Compound	System	Theory	Remark	Ead (negative values indicate attraction to the surface) [eV]
CO adsorbed on the clean m-HfO₂(1̄11) surface	coverage 0.76 × 10¹⁴ cm⁻², molecular state	r2SCAN+rVV10	-	-0.62
trisilylamine adsorbed on amorphous SiO2 with 4.1 Si-CH3 per nm²	coverage 0.69 × 10¹⁴ cm⁻², molecular state	HSE06-D3//r2SCAN+rVV10	not checked against measurements; one small patch, and a learned potential made the glass	-0.76